{"compound": "interstitial O near the interface of HfO2 on Ge(001)", "system": "5.9 Å into the amorphous HfO2 from interface 1, the upper (001) face of Ge against HfO2, bonded to 3 Hf + 1 O at charge 0, bonded to 3 Hf at charge -2", "method": "HSE06", "remark": "one site in one model; one charge is only metastable; this method missed its lab check", "0/-1 trap level above the germanium valence band edge [eV]": 0.74, "trap depth below the Ge conduction band, 0/-1 transition [eV]": -0.07, "thermodynamic charge-state transition energy (0/-1) measured from the valence band top of amorphous HfO₂ [eV]": 2.67, "(0/-1) charge transition level below the CBM of amorphous HfO₂ [eV]": 2.89}
{"compound": "interstitial H near the interface of SiO2 on Ge(001)", "system": "0.4 Å into the amorphous SiO2 from interface 2, bonded to 1 O at charge +1, bonded to 1 O at charge -1", "method": "HSE06", "remark": "one site in one model; a metastable level; includes a wider rearrangement of the stack; its rebonding leaves an atom further out short of a bond; the H stays a proton, with its electrons on the stack's own atoms; its depth differs with its charge; this method missed its lab check", "0/-1 trap level above the germanium valence band edge [eV]": 0.08, "trap depth below the Ge conduction band, 0/-1 transition [eV]": 0.58, "thermodynamic charge-state transition energy (0/-1) measured from the valence band top of amorphous SiO₂ [eV]": 3.84, "(0/-1) charge transition level below the CBM of amorphous SiO₂ [eV]": 3.63}
{"compound": "interstitial H near the Al₂O₃/Ge(001) interface", "system": "7.0 Å into the Ge from interface 2, the lower (001) face of Ge against Al2O3, bonded to 2 Ge at charge +1, bonded to 1 Ge at charge -1", "method": "TASK", "remark": "one site in one model; the same calculation in HSE06 missed its lab check", "+1/-1 trap level above the germanium valence band edge [eV]": 0.31}
{"compound": "interstitial H near the GeO₂/Ge(001) interface", "system": "0.3 Å into the amorphous GeO2 from interface 2, bonded to 1 O at charge +1, bonded to 1 Ge at charge -1", "method": "HSE06", "remark": "one site in one model; one charge is only metastable; its rebonding leaves an atom further out short of a bond; this method missed its lab check", "+1/0 trap level above the germanium valence band edge [eV]": 1.58, "trap depth below the Ge conduction band, +1/0 transition [eV]": -0.91, "thermodynamic charge-state transition energy (+1/0) measured from the valence band top of amorphous GeO₂ [eV]": 4.76, "(+1/0) charge transition level below the CBM of amorphous GeO₂ [eV]": 0.43, "+1/-1 trap level above the germanium valence band edge [eV]": 0.97, "trap depth below the Ge conduction band, +1/-1 transition [eV]": -0.31}